{"compound": "otherwise H-covered Si(001)-2×1, with its top layer of Ge", "system": "band of the symmetric Ge-B stretch of BH2 bonded to two Ge (one mode per cell) at the reacting site after the step B2H6(g) → BH3* + BH3(g) (at the two atoms of one dimer (bare Ge and bare Ge)), cell area 2.4 nm²", "method": "rev-vdW-DF2", "remark": "not checked against measurements; the product may have lower forms", "infrared intensity (per cell, field normal to the surface) [km/mol]": 0.6}